Simulation summary

- PrMn4Al8 [I4/mmm], (101) surface, ending in PrMn2Al2 over Al: r2SCAN meta-GGA WF 3.62 eV
- Ta4Ba3O12(310) surface [Im-3m], top layer 4 O, then Ba2Ta2O2: r2SCAN meta-GGA WF 3.34 eV
- Pd5Ni2(101) surface [I4/mmm], top layer half a layer of Pd, then Pd and Ni: r2SCAN meta-GGA WF 4.64 eV
- SnMgTb(110) surface [I4/mmm], top layer TbSn, then Mg: r2SCAN meta-GGA WF 4.10 eV
- Sc3P2(001) surface [Pnma], top layer half a layer of P, then Sc, Sc, P, Sc, Sc, P, Sc, Sc and 2 P: r2SCAN meta-GGA WF 3.54 eV
- Zr6SiSb2(0001) surface [P-62m], top layer Zr3Si, then Zr3Sb2: r2SCAN meta-GGA WF 3.14 eV
- Ti6Ge5(011) surface [Ibam], top layer Ge, then Ti: r2SCAN meta-GGA WF 4.27 eV
- Ga2Mg5Sr(010) surface [Immm], top layer 2 Mg, then SrMgGa2: r2SCAN meta-GGA WF 3.31 eV